Computed values

Compound & Symmetry & Theory & Remark & net magnetic moment μ [μB/atom] \\
\hline
MgSn(BO3)2 & R-3 & DFT-r2SCAN & - & 0.0 \\
RbNbWO6 & Imma & r²SCAN+rVV10 & - & 0.0 \\
Hf$_2$MoB$_2$ & P4/mbm & DFT-PBEsol & - & 0.0 \\
NaPb3Bi & I4mm & DFT-r2SCAN & - & 0.0 \\
Sc$_2$InC MAX phase & - & DFT-r2SCAN & - & 0.0 \\
Li$_5$Ru$_2$Al$_4$ & R$\bar{3}$m & DFT-r2SCAN & - & 0.0 \\
CuNi$_2$InS$_4$ & I$\bar{4}$2m & DFT-PBEsol & - & 0.0 \\
Li3Pd2 & R-3m & DFT-r2SCAN & - & 0.0 \\
ilmenite sodium antimonate & - & DFT-r2SCAN & - & 0.0 \\
CaTl$_3$ & Pm$\bar{3}$m & DFT-r2SCAN & - & 0.0 \\
Cu$_3$Ga$_3$Se$_4$Br$_4$ & I222 & r²SCAN+D4 & - & 0.0 \\
Zr$_2$BTe & P6$_3$/mmc & DFT-PBE & - & 0.0 \\
BaSbAsO6 & P312 & DFT-r2SCAN & - & 0.0 \\
TiW$_3$ & Fm$\bar{3}$m & DFT-r2SCAN & - & 0.0 \\
sodium hexafluoroferrate (Na$_3$FeF$_6$) & R3 & r²SCAN+U & the magnetic order is undecided & 0.0 \\
KAuHg$_2$H$_2$ & Immm & r²SCAN+rVV10 & - & 0.0 \\